* Fe3PdB2 (Fmm2): DFT (PBE) (remark: doubtful: it includes the strain energy of another functional's geometry) E_form -0.1 eV atom⁻¹
* YSbTeSe (R3m): DFT (PBE) E_form -0.7 eV atom⁻¹
* BaZrIn6 (P4/mmm): PET-MAD-S 1.6 (machine-learned potential) E_form -0.3 eV atom⁻¹
* GaAl2N3 (P3m1), P3m1 ordering, 33% unlike pairs: DFT (PBEsol) E_form -1.2 eV atom⁻¹
* GeZnSSe (Pmm2): DFT (PBE) E_form -0.4 eV atom⁻¹
* Li3Cu5 (P3m1): DFT (PBE) E_form 0.0 eV atom⁻¹
* strontium selenate (F-43m): DFT (PBEsol) E_form -1.4 eV atom⁻¹; vs observed: SrSeO4 (P21/c): formation enthalpy = -1143 kJ/mol (298 K)
* Ga2AlSb3 (P3m1): rSCAN (remark: doubtful: it includes the strain energy of another functional's geometry) E_form -0.3 eV atom⁻¹
* Ge2BiIn3S8 (C222): PET-OMat-S (machine-learned potential) E_form -0.3 eV atom⁻¹
* BaInNH2 (P-6m2): rev-vdW-DF2 E_form 0.1 eV atom⁻¹
* SnGeCO (R3m): DFT (PBE) E_form 0.1 eV atom⁻¹
* cobalt tetraphosphide (Immm): PBE+D3(BJ) E_form 0.0 eV atom⁻¹
* Ge3Si3N8 (R3): AM05 (remark: doubtful: it includes the strain energy of another functional's geometry) E_form -0.6 eV atom⁻¹
* ordered Ta0.25Nb0.75P (Pmm2): PET-MAD-S 1.6 (machine-learned potential) E_form -0.9 eV atom⁻¹
* TaWTiN3 (P-62c): DFT (PBE) (remark: doubtful: it includes the strain energy of another functional's geometry) E_form -1.3 eV atom⁻¹
* Au2AgIn (P-6m2): PBE+D3(BJ) E_form 0.0 eV atom⁻¹